DFT results

Ni8Pd (No. 139); HISS; calculated E_gap 0.00 eV
Lu2IClBr4 (No. 1); rVV10; E_f -2.09 eV/atom